Simulation summary

With HSE12, we obtain for the (110) surface of CsRbTe3 (space group Cmc21) (13.7 Å film) an IP of 4.52 eV.
With DFT-PBEsol, we obtain for Cd substituting for Au in Ta4AuSiC2 (space group P-6m2) (1 in 4) a substitution energy of 0.53 eV.
Calculations on a Hg_Al center in SrGaAlS4 (space group No. 125) (1 out of 4) with TM yield a total spin magnetic moment of the cell of 0.999 μB and a largest local spin magnetic moment μ_spin of 0.114 μB.
Calculations on As substituting for S (next to 3 Re) in TaRe3S4Te4 (space group R3m) (1 in 16) with DFT-r2SCAN yield a substitution energy of 1.16 eV.
With DFT (LDA), we obtain for Ti2SnS6 (space group No. 162) an average DOS within approximately ±0.4 eV of the Fermi level of 0.250 states/eV per atom, a frequency of the highest optical mode at Γ in the computed cell of 377.4 cm⁻¹ and an energy relative to the composition-weighted average of SnS2 and TiS2 in their P-3m1 forms of 88.66 meV/atom.
Calculations on a Ta_Hf center (site 2 of 3) in Hf3TiIn (space group No. 63) (3.33% Ta-doped) with DFT-r2SCAN yield an average DOS within approximately ±0.4 eV of the Fermi level of 0.911 states/eV per atom.
Calculations on Lu5Tl3 (space group No. 193) with WC yield an average DOS within approximately ±0.4 eV of the Fermi level of 0.994 states/eV per atom.
With DFT-r2SCAN, we obtain for Ga4Se3STe2 (space group No. 8) an effective mass of electrons of 0.38 mₑ.
With DFT-HSE06, we obtain for the (100) surface of Ba2MgB2S6 (space group C2/m) (5.0 Å film) a conduction band minimum below the vacuum level of 1.67 eV.
With LC-ωPBE, we obtain for a neutral V_Ta center in InTaO4 (space group No. 65) (24-atom simulation cell) (remark: doubtful: the run may have ended in a false, metastable or unconverged electronic or spin state) a theoretical maximum gap around the Fermi energy of 1.919 eV and a theoretical gap between the highest occupied and lowest unoccupied levels of 0.000 eV.
With PET-OMat-S (machine-learned potential), we obtain for the (001) surface of ZrCoGe (space group Pnma) (3.6 Å film) an E_surf of 1.91 J/m2.
With DFT-HSE06, we obtain for In3GaSe4Te4 (space group No. 1) a mean nearest-neighbour (NN) distance of indium for a coordination number of 4 of 2.763 Å.